a Ta₄FeZn(101) slab (No. 124) (3.9 Å thick film) was studied in DFT-r2SCAN, where its mean distance to the nearest neighbour equals 2.436 Å, its distance between the film's outermost nuclei equals 3.074 Å and its shortest distance between two atoms equals 2.227 Å.
Within DFT-HSE06, a zirconia(010) slab (No. 12) (11.8 Å thick film) is found to have a mean distance to the nearest neighbour of 2.015 Å, a distance between the film's outermost nuclei of 10.54 Å and a shortest distance between two atoms of 1.934 Å.
a SnGe₂Se₂Te(110) slab (No. 36) (5.7 Å thick film) was studied in DFT-HSE06, where its mean distance to the nearest neighbour equals 2.603 Å, its distance between the film's outermost nuclei equals 4.026 Å and its shortest distance between two atoms equals 2.496 Å.
The (100) surface of Ba2PbF6 (Immm) (8.6 Å film) was studied in DFT-HSE06, where its mean distance to the nearest neighbour equals 2.504 Å, its distance between the film's outermost nuclei equals 6.353 Å and its shortest distance between two atoms equals 2.332 Å.
Within DFT-HSE06, an YMoN₃(110) slab (No. 26) (12.1 Å thick film) is found to have a mean distance to the nearest neighbour of 1.914 Å, a distance between the film's outermost nuclei of 12.27 Å and a shortest distance between two atoms of 1.727 Å.
A slab cut parallel to the (101̄0) plane of Mg₂Ir₃Sb (thickness t ≈ 8 Å (ordered-cell indices), Cd substitution at the outermost Mg sites) was studied in DFT-PBEsol, where its mean distance to the nearest neighbour equals 2.594 Å, its height between the outermost atoms equals 6.909 Å and its distance from a replaced site to the nearest atom of the rest of the film equals 2.700 Å.
A slab cut parallel to the (112̄0) plane of NbInS₂ (ca. 8 Å thick, outermost niobium exchanged for tantalum) was studied in DFT-PBEsol, where its mean distance to the nearest neighbour equals 2.503 Å, its height between the outermost atoms equals 6.959 Å and its distance from a replaced site to the nearest atom of the rest of the film equals 2.346 Å.
Within DFT-r2SCAN, an YPd₂Si(100) slab (No. 62) (7.3 Å thick film) is found to have a mean distance to the nearest neighbour of 2.552 Å, a distance between the film's outermost nuclei of 5.888 Å and a shortest distance between two atoms of 2.409 Å.
The (0001) surface of Mg2RuIn (P63/mmc) (16.7 Å film) was studied in DFT-r2SCAN, where its mean distance to the nearest neighbour equals 2.708 Å, its distance between the film's outermost nuclei equals 15.26 Å and its shortest distance between two atoms equals 2.668 Å.
The (001) surface of Np2Se5 (P42/nmc) (15.5 Å film) was studied in DFT-PBEsol, where its mean distance to the nearest neighbour equals 2.713 Å, its distance between the film's outermost nuclei equals 13.53 Å and its shortest distance between two atoms equals 2.580 Å.
A freestanding sheet of AlPSiS (No. 156) (3-layer) was studied in HSE06+D3, where its mean distance to the nearest neighbour equals 2.282 Å, its height between the outermost atoms equals 20.42 Å and its mean spacing of the layers equals 7.975 Å.
Within DFT-PBEsol, a slab cut parallel to the (100) plane of VW (ca. 8 Å thick, outermost vanadium exchanged for zirconium) is found to have a mean distance to the nearest neighbour of 2.636 Å, a height between the outermost atoms of 6.861 Å and a distance from a replaced site to the nearest atom of the rest of the film of 2.830 Å.